Calculated properties

Q: What does DFT-LDA give for InBeP in P4/nmm (on the lattice of LiBeP)?
A: The DOS within ~0.2 eV of EF is 0.439 states/eV per atom.

Q: What does PET-MAD-S 1.6 (machine-learned potential) give for Sn5Si11 in Pm?
A: The wavenumber of the lowest-lying optical phonon at the Brillouin zone centre (negative if imaginary) is 32.22 1/cm.